tetragonal hafnium dioxide (P42/mnm), with the lattice vectors of RuO2 by PBEsol -> theoretical band gap 4.47 eV; vs lab value: unstrained HfO2 (phase not stated): band gap 5.68 eV (approximate value)
tetragonal NaTaSO2 (P4/mmm), +2% (110) biaxial strain by PW91 -> theoretical band gap 1.20 eV